WN [Pm-3m], dissolved Si, rich limits set by the pure elements or spontaneous vacancies, ignoring other compounds by optB86b-vdW on r2SCAN geometries (remark: not checked against measurements; this route is in doubt) -> equilibrium activation energy for diffusion by the interstitial mechanism, relative to its most stable site (W-rich limit) 6.66 eV, equilibrium activation energy for diffusion by the interstitial mechanism, relative to its most stable site (N-rich limit) 6.66 eV
nickel monosilicide (NiSi) [Pnma], Ag solute, element-rich limits at μ_i = μ_i(pure element) or where a vacancy formation energy reaches zero, other compounds neglected by PBEsol on r2SCAN geometries (remark: not checked against measurements) -> equilibrium activation energy for diffusion by the interstitial mechanism, relative to its most stable site (Ni-rich limit) 4.14 eV, equilibrium activation energy for diffusion by the interstitial mechanism, relative to its most stable site (Si-rich limit) 3.69 eV